First-principles data

* RuCo2Si3 [P4/mmm]: r2SCAN (remark: doubtful: it includes the strain energy of another functional's geometry) formation energy per atom -0.39 eV per atom
* Co5Cu3 [Fmm2]: MEAM (force field) B0 192 GPa
* MoSe2, sheet: LAK ionisation energy 5.56 eV
* InSc6YN8 [Cmmm], biaxially strained by +4.5% in the (001) plane, cell otherwise fixed: vdW-DF-cx direction-averaged hole mass mh (harmonic mean) 0.376 m0, strain energy per atom 66.01 meV atom⁻¹, mean biaxial stress (tension positive) 17.93 GPa